Calculated properties

When a v(Mg) center in tetragonal Be1 Mg1 S2 (space group I4̄2d) is calculated with r2SCAN with HSE06 band edges, the no. of unpaired electrons for defect charge +2 is 0.00, the no. of unpaired electrons for defect charge 0 is 0.00, the no. of unpaired electrons for defect charge -1 is 1 and the no. of unpaired electrons for defect charge -2 is 0.00.